Simulation summary

At the PBE+D3(BJ) level, a two-dimensional crystal of VSnSe<sub>4</sub> (space group P2/m) (2 ML) shows a magnetic moment of 0.14 μB/atom.